{"compound": "a single Ti adatom on Cu(111) under 1.5% of biaxial tension", "method": "transition-state theory on PBEsol with r2SCAN+rVV10's prefactor", "remark": "not checked against measurements; only a scale, as the barrier is under 3 kT", "site-to-site jump frequency per path along the easiest direction at 25 °C [s⁻¹]": 8.1e+11, "site-to-site jump frequency per path along the easiest direction at 100 °C [s⁻¹]": 9.6e+11, "site-to-site jump frequency per path along the easiest direction at 250 °C [s⁻¹]": 1.2e+12, "site-to-site jump frequency per path along the easiest direction at 400 °C [s⁻¹]": 1.3e+12}
{"compound": "isolated Ir adatom on Ru(0001) under 1.5% biaxial tensile strain", "method": "transition-state theory on PBEsol with r2SCAN+rVV10's prefactor", "remark": "not checked against measurements", "site-to-site jump frequency per path along the easiest direction at 25 °C [s⁻¹]": 42, "site-to-site jump frequency per path along the easiest direction at 100 °C [s⁻¹]": 6200, "site-to-site jump frequency per path along the easiest direction at 250 °C [s⁻¹]": 1.9e+06, "site-to-site jump frequency per path along the easiest direction at 400 °C [s⁻¹]": 4.4e+07}